When monoclinic HgZn₄S₃Se₂ (#8) (+1% biaxial strain in the (0001) plane) is calculated with DFT-PBEsol, the energy relative to the unstrained cell is 1.477 meV/atom and the mean in-plane stress, positive in tension is 1.188 GPa.
We ran GFN1-xTB (tight binding) on α-Ti (+0.5% uniaxial strain along [1-100]) and found that its energy relative to the unstrained cell is 0.356 meV/atom and its uniaxial stress, positive in tension is 0.829 GPa.
When tetragonal ZnIn₂Se₄ (#82) (+1% biaxial strain in the (001) plane) is calculated with PET-OMAD-S (machine-learned potential), the energy relative to the unstrained cell is 0.750 meV/atom and the mean in-plane stress, positive in tension is 0.454 GPa.
We ran MEAM (force field) on tetragonal CSi₃ (#115) (+6.75% shear strain between [100] and [001]) and found that its energy relative to the unstrained cell is 18.61 meV/atom and its shear stress is 5.797 GPa.
When InGaAl4N6 (Cm) (-2.25% uniaxial strain along [010], other dimensions held) is calculated with DFT-PBEsol, the energy relative to the unstrained cell is 6.383 meV/atom and the uniaxial stress, positive in tension is -7.924 GPa.
When monoclinic In₅AlN₄P₂ (#8) (+3.6% uniaxial strain along [100], other dimensions held) is calculated with DFT-PBE, the energy relative to the unstrained cell is 10.74 meV/atom and the uniaxial stress, positive in tension is 5.357 GPa.
When orthorhombic RuCu₃Al₈ (#21) (-1% biaxial strain in the (010) plane) is calculated with PET-MAD-S 1.6 (machine-learned potential), the energy relative to the unstrained cell is 1.471 meV/atom and the mean in-plane stress, positive in tension is -1.612 GPa.
When rhombohedral Cd₂SeTe (#160) (+1.5% biaxial strain in the (0001) plane) is calculated with DFT-PBEsol, the energy relative to the unstrained cell is 2.969 meV/atom and the mean in-plane stress, positive in tension is 1.130 GPa.
We ran PET-OMat-S (machine-learned potential) on trigonal Ru₂Ir₅Co₅ (#156) (-1.5% biaxial strain in the (0001) plane) and found that its energy relative to the unstrained cell is 10.07 meV/atom and its mean in-plane stress, positive in tension is -8.452 GPa.
We ran DFT-PBEsol on B1 ZnO (-1% biaxial strain in the (001) plane) and found that its energy relative to the unstrained cell is 1.580 meV/atom and its mean in-plane stress, positive in tension is -2.494 GPa.
When orthorhombic GeSiO₄ (#65) (+1% biaxial strain in the (100) plane) is calculated with rigid-ion Morse (force field), the energy relative to the unstrained cell is 3.036 meV/atom and the mean in-plane stress, positive in tension is 5.414 GPa.
We ran DFT-PBE on B1 AgCl (+3% shear strain between [001] and [110]) and found that its energy relative to the unstrained cell is 0.426 meV/atom and its shear stress is 0.183 GPa.
We ran DFT-PBEsol on trigonal PbSiGe₂ (#156) (+3% biaxial strain in the (0001) plane, other dimensions held) (remark: doubtful) and found that its energy relative to the unstrained cell is 17.28 meV/atom.
When trigonal PtCuAl₃ (#156) (+2% biaxial strain in the (0001) plane) is calculated with DFT-PBE (remark: doubtful), the energy relative to the unstrained cell is 9.762 meV/atom.
We ran DFT-PBE on orthorhombic In₂Ga₂AlSb₅ (#44) (+3% biaxial strain in the (001) plane, other dimensions held) (remark: doubtful) and found that its energy relative to the unstrained cell is 15.75 meV/atom.
When orthorhombic CoZnSiO₄ (#74) (+2% biaxial strain in the (100) plane) is calculated with PET-OMat-S (machine-learned potential), the energy relative to the unstrained cell is 8.174 meV/atom and the mean in-plane stress, positive in tension is 6.216 GPa.
We ran MEAM (force field) on gamma-TiAl (#123) (+2.4% biaxial strain in the (100) plane, other dimensions held) and found that its energy relative to the unstrained cell is 19.14 meV/atom and its mean in-plane stress, positive in tension is 7.266 GPa.
We ran PBE+D3(BJ) on trigonal Pt₄SSe₄Te₃ (#156) (-1.5% biaxial strain in the (0001) plane) and found that its energy relative to the unstrained cell is 5.355 meV/atom and its mean in-plane stress, positive in tension is -2.783 GPa.
When monoclinic SnSi₃O₈ (#12) (-3% biaxial strain in the (010) plane) is calculated with PET-OMat-S (machine-learned potential), the energy relative to the unstrained cell is 22.47 meV/atom and the mean in-plane stress, positive in tension is -14.06 GPa.
When rutile TiO2 (P42/mnm) (-1.5% uniaxial strain along [001]) is calculated with DFT-r2SCAN (remark: doubtful: it includes the strain energy of another functional's geometry), the energy relative to the unstrained cell is 5.071 meV/atom.
We ran DFT-PBEsol on wolframite-type MgWO₄ (#13) (-3% biaxial strain in the (010) plane, other dimensions held) and found that its energy relative to the unstrained cell is 24.59 meV/atom and its mean in-plane stress, positive in tension is -12.29 GPa.
When a sheet of WTe2 (+0.8% uniaxial strain in its plane, at right angles to a shortest lattice vector) is calculated with r2SCAN+rVV10, the energy relative to the unstrained cell is 0.647 meV/atom and the uniaxial stress, positive in tension is 0.737 N/m.
We ran DFT-PBEsol on Cs2NaInCl6 (Fm-3m) (+0.8% biaxial strain in the (001) plane) and found that its energy relative to the unstrained cell is 0.371 meV/atom and its mean in-plane stress, positive in tension is 0.365 GPa.
When rhombohedral Sc₅Al₃N₈ (#166) (-4.5% uniaxial strain along [1-100], other dimensions held) is calculated with DFT-r2SCAN, the energy relative to the unstrained cell is 33.33 meV/atom and the uniaxial stress, positive in tension is -23.64 GPa.
We ran MACE-MPA-0+D3(BJ) (machine-learned potential) on Zn2SO4 (P2/c) (+1.5% biaxial strain in the (001) plane) and found that its energy relative to the unstrained cell is 0.614 meV/atom and its mean in-plane stress, positive in tension is 0.433 GPa.
We ran Stillinger-Weber (force field) on an atomically thin sheet of MoTe₂ (+4.5% uniaxial strain in its plane, at right angles to a shortest lattice vector) and found that its energy relative to the unstrained cell is 18.02 meV/atom and its uniaxial stress, positive in tension is 3.433 N/m.
We ran DFT-PBE on orthorhombic TaNbO₅ (#31) (+2.4% biaxial strain in the (001) plane) and found that its energy relative to the unstrained cell is 11.14 meV/atom and its mean in-plane stress, positive in tension is 5.201 GPa.
When orthorhombic CdHgPCl (#25) (+1.2% biaxial strain in the (010) plane) is calculated with MACE-MPA-0 (machine-learned potential), the energy relative to the unstrained cell is 1.299 meV/atom and the mean in-plane stress, positive in tension is 0.571 GPa.
When orthorhombic ZrTiO₄ (#65) (+1.6% biaxial strain in the (100) plane) is calculated with DFT-PBE, the energy relative to the unstrained cell is 8.463 meV/atom and the mean in-plane stress, positive in tension is 7.248 GPa.
When trigonal MgSiNSb (#156) (+2% uniaxial strain along [0001], other dimensions held) is calculated with DFT-PBEsol, the energy relative to the unstrained cell is 2.484 meV/atom and the uniaxial stress, positive in tension is 1.931 GPa.
When tetragonal MnFe₂Ni₃ (#123) (-0.8% biaxial strain in the (001) plane) is calculated with PET-OMat-S (machine-learned potential), the energy relative to the unstrained cell is 0.715 meV/atom and the mean in-plane stress, positive in tension is -1.303 GPa.
When trigonal InAlPSb (#156) (-1.6% biaxial strain in the (10-10) plane) is calculated with SevenNet-l3i5 (machine-learned potential), the energy relative to the unstrained cell is 3.744 meV/atom and the mean in-plane stress, positive in tension is -1.349 GPa.